Computed values

Q: What does SevenNet-l3i5 (machine-learned potential) give for Ca₂BiF (P2₁/c)?
A: The volume is 27.6 Å³/atom.

Task: estimate the DFT (PBEsol) result for NbReS2Te2 (Imm2).
Answer: volume 22.2 Å³/atom

Task: estimate the r2SCAN meta-GGA result for NiPd₅InSn (Amm2).
Answer: volume 15.6 Å³/atom

Q: What does r²SCAN+rVV10 give for MgSc₃In₂ (P4/mmm)?
A: The volume is 22.2 Å³/atom.